formula	symmetry	functional	remark	result
tetragonal Cu₂Ge	P4/nmm	r2SCAN	-	states at the Fermi level 0.34 per eV per atom
triclinic C₁₅H₁₃Br₂MnN₃	P1̄	HSE06	-	theoretical least direct gap 3.09 eV
TlAgTe	Pnma	r2SCAN+rVV10	-	shear modulus 11.8 GPa; Young's modulus 32.6 GPa; Poisson ratio 0.38; density 8.79 g/cm³; hydrostatic bulk modulus 43.9 GPa; universal anisotropy index 1.2
tetragonal Nb₅Mo₄Au	P4/mmm	r2SCAN	-	volume 17.0 Å³/atom
monoclinic C₁₈H₂₂I₂N₂O₇	C2	r2SCAN+rVV10 shifted to the HSE06 gap	-	onset of direct absorption at 1 per μm 4.75 eV; theoretical onset above band gap 0.08 eV; onset of direct absorption at 10 per μm 4.76 eV; direct absorption at 589 nm 0.00 per μm; efficiency of an ideal solar cell 0.5 μm thick by direct absorption 0.0 %
rock-salt SmBi	-	r2SCAN+rVV10	-	states at the Fermi level per eV per atom of its element (Sm 5d) 0.14; states at the Fermi level per eV per atom of its element (Bi 6s) 0.00; states at the Fermi level per eV per atom of its element (Bi 6p) 0.093
cubic Mg₃Al	Pm3̄m	r2SCAN	-	absorption of a small sphere in water (400 to 700 nm) 6.1 μm²/μm³; absorption of a small sphere in water (700 to 1350 nm) 1.4 μm²/μm³
SrIrAs2	Cmcm	r2SCAN	-	unscreened plasma energy of free electrons 4.13 eV; least unscreened plasma energy over polarisations 2.56 eV; lowest plasmon 16.52 eV; sunlight absorbed by an opaque piece 46 %; daylight through a 10 nm film 38 %; width of hyperbolic range 0.00 eV
rhombohedral Nb₂Cr₃Fe	R3̄m	r2SCAN	metallic, and in good metals electrons carry most of the heat	bulk over shear modulus 2.74; longitudinal sound speed 6.34 km/s; transverse sound speed 3.14 km/s; mean sound speed 3.53 km/s; Debye temperature 438 K; minimum lattice thermal conductivity 1.2 W/(m K)
orthorhombic Sc₂ZnIn₃	Fmmm	r2SCAN	-	mean Bader basin volume (Sc) 13.7 Å³; mean Bader basin volume (Zn) 19.9 Å³; mean Bader basin volume (In) 26.7 Å³
monoclinic Ag₃GeI₂F₆	C2/m	r2SCAN	-	resistivity times mean free path along worst axis 78.2 ×10⁻¹⁶ Ω m²
hexagonal WFeB₄	P6̄m2	r2SCAN	-	electrons per atom (filled shells, W 5d) 4.8; band centre from the Fermi level (filled shells, W 5d) -3.30 eV; electrons per atom (filled shells, Fe 3d) 6.7; band centre from the Fermi level (filled shells, Fe 3d) -2.68 eV; electrons per atom (filled shells, B 2p) 2.5; band centre from the Fermi level (filled shells, B 2p) -4.63 eV
orthorhombic NbV₂B₄	Immm	r2SCAN	-	mean Bader basin volume (Nb) 10.8 Å³; mean Bader basin volume (V) 9.2 Å³; mean Bader basin volume (B) 8.7 Å³
monoclinic Li₂Tl₂SeS₃	C2	HSE06	-	theoretical band gap 1.96 eV
CsSrTiF6	Imma	r2SCAN+U	-	site moments (Ti) 0.71 μB
triclinic PbMgGe₂Cl₈	P1̄	r2SCAN+rVV10	-	hole mass (at 22° from [01−1]) 1.3 m_e; hole mass (at 24° from [101]) 2.5 m_e; hole mass (at 13° from [1−1−1]) 4.8 m_e